| crystal | symmetry | functional | remark | result |
|---|---|---|---|---|
| Bi2FeAlO6 | R3 | vdW-DF-C09 | doubtful | harmonic average of the effective mass of holes over crystal directions 4.707 m0 |
| rock-salt GeSe | - | DFT (PBEsol) | - | G_Hill 49.61 GPa; VRH-averaged elastic modulus E 119.2 GPa; C11 187.9 GPa; C12 5.77 GPa; C44 32.23 GPa; Voigt-Reuss-Hill Poisson ratio ν_VRH 0.201 |